First-principles data

| crystal | space group | case | theory | remark | result |
|---|---|---|---|---|---|
| hydroxylated α-Al2O3(0001) surface with 15.3 bridging OH groups per nm² | - | surface O atom (bonded to H and 2 Al, and to Ti of the adsorbate; donating 2 H bonds to O; level with the adsorbate-free surface's top heavy atom; one of 3 alike) beside intact adsorbed TiI4, coverage 0.73 per nm² | r2SCAN on r2SCAN+rVV10 geometries | - | Bader charge of O (ground state) -1.47 e; Bader charge of O (with the core hole, counting its charge) -0.94 e; range of the initial-state O 1s shifts over the like atoms (highest less lowest) 0.23 eV |
| Mo | No. 229 | unsupported (110) film with a thickness of 1.78 nm, made, 8 atomic layers, 300 K, current along [1-1-1] | r2SCAN meta-GGA | not checked against measurements | ballistic conductance per width 29.9 G₀/nm; ballistic conductance per cross-sectional area 1.30 ×10¹⁵ S/m²; ratio to the bulk's ballistic conductance per area 1.08; ratio to the bulk's conductivity (at the same constant relaxation time) 0.913 |
| Mo(ads) on tetragonal MoSi2(112) with Si termination and 12.1 O(ads) per nm² already present | - | 1.24 nm² cell | RPBE//rev-vdW-DF2 | the same calculation in rev-vdW-DF2 missed its lab check on clean surfaces; the surface itself rearranges; the layer rearranges into a higher form than its reference, and a lower one may exist; an adsorbed atom has sunk below the surface; the layer has a lower arrangement that the search missed; may include a further rebuilding of the surface | formation energy (against Mo(s)) 0.65 eV; change in adsorption energy from the clean surface (positive if weaker) 0.17 eV |
| low-density amorphous InGaZnO4 (5.24 g/cm³) | - | O atom (bonded to 2 Ga and 1 Zn; 2.99 Å from the defect) at an O vacancy (charge 0; the missing O was bonded to 2 In and 1 Zn; nearest metals In at 1.6 Å, In at 1.7 Å, Zn at 2.2 Å, Ga at 3.2 Å and Zn at 3.3 Å) | HSE06 on r2SCAN geometries | such values missed their lab check; a learned potential made the glass | quadrupole coupling C_Q of ¹⁷O 3.78 MHz |